r2SCAN meta-GGA run on Heusler CaLi2Sn finished: L* = 72, CIELAB red-green coordinate a* = -1, CIE b* = -3, C*_ab = 3
r²SCAN+rVV10 run on monoclinic Nb4Pd3Se12 (C2/m, no. 12) finished: product of resistivity and electron mean free path along the least favourable axis = 450 ×10⁻¹⁶ Ω m²
r2SCAN meta-GGA run on Pd8AuGa2 (Immm) finished: σ_abs/V for a small spherical nanoparticle in water at λ = 400–700 nm = 18 μm²/μm³, σ_abs/V for a small spherical nanoparticle in water at λ = 700–1350 nm = 4.3 μm²/μm³
r²SCAN+rVV10 run on trigonal SSb3Te2 (P-3m1, no. 164) finished: total solar absorptance of an opaque surface = 42 %, visible light transmission (VLT) through a 10 nm film = 10 %, hyperbolic bandwidth = 0.00 eV, average interband contribution to Im(ε) in the 800–2500 nm range = 15